Simulation summary

Crystal	Symmetry	Case	Theory	Ionization potential [eV]
In3Ga2AsSb4	Cm	(010) surface, 6.7 Å film	PBEsol+D3(BJ)	4.63